Fe3V4W (Im-3m); RPA@PBEsol (remark: doubtful: it includes the strain energy of another functional's geometry); energy relative to the composition-weighted average of VW and VFe in their Pm-3m forms 30.27 meV atom⁻¹